DFT results

Crystal	Case	Theory	Al-Br distance (bond that the reaction forms) [Å]	Al-Br Mayer bond order (bond that the reaction forms)
complex of Ta(CH3)3Br2 with Al(CH3)2Br formed when Ta(CH3)2Br3 and Al(CH3)3 exchange ligands in the gas phase	spin singlet	ωB97X-D3(BJ)	2.41	0.69